Computed values

[ωB97M-V/SMD//B3LYP-D4 with no outer waters] aqueous [Ru(C3H4N2)2(OH)(H2O)3]²⁺, octahedral, doublet, ligand bound by 2 ring N, protonated at ring N ×2; ligand, in any protonation state: pyrazole: Ru charge in Knizia's intrinsic atomic orbital scheme = 1.26 e, mean intrinsic atomic orbital charge per pyrazole ligand = 0.31 e, mean IAO partial charge on the H₂O ligands = 0.19 e, hydroxide ligand IAO charge = -0.45 e, net atomic charge of the most positive H from IAO population analysis = 0.445 e, atomic spin population of ruthenium = 0.85